B1WC predicts that GeSi7 [P-43m] has a computed smallest direct gap of 1.054 eV.
PET-OMAD-S (machine-learned potential) predicts that GaCu2 [P-3m1] (remark: without LO-TO splitting) has a highest zone-center phonon frequency of 215 cm-1.